TiVGe₂Si₂ (100) [C2, no. 5], 6.3 Å thick
functional: r²SCAN
electronic density of states near the Fermi level (within about 0.2 eV): 0.627 states/eV per atom

Ta₂V₃CN₄ (110) [I4/mmm, no. 139], 4.2 Å thick
functional: GGA-PBEsol
electronic density of states near the Fermi level (within about 0.2 eV): 0.737 states/eV per atom

iron (Fe), (111) film, thickness of about 8 Å, with substitution of the outermost Fe by Ru
functional: GGA-PBE
electronic density of states near the Fermi level (within about 0.2 eV): 1.151 states/eV per atom
DOS spin polarization near E_F: 10.15 %
highest spin magnetic moment among all atomic sites: 1.291 μB

Mo₂GeSi₃ (010) [Amm2, no. 38], 6.8 Å thick
functional: PW91
electronic density of states near the Fermi level (within about 0.2 eV): 0.605 states/eV per atom

TiMg (110) [Pm3̄m, no. 221], 7.1 Å thick
functional: GGA-PBE
electronic density of states near the Fermi level (within about 0.2 eV): 1.707 states/eV per atom

MnRh, (110) film, thickness of about 8 Å, with substitution of the outermost Mn by Fe
functional: GGA-PBEsol
electronic density of states near the Fermi level (within about 0.2 eV): 1.089 states/eV per atom
DOS spin polarization near E_F: 24.25 %
highest spin magnetic moment among all atomic sites: 3.232 μB

CoNiSi4 [P4/mmm], (101) surface, 6.2 Å film
functional: GGA-PBE
remark: doubtful
electronic density of states near the Fermi level (within about 0.2 eV): 0.222 states/eV per atom

TiGe2 [Immm], (010) surface, 8.8 Å film
functional: optB86b-vdW
remark: doubtful
electronic density of states near the Fermi level (within about 0.2 eV): 0.475 states/eV per atom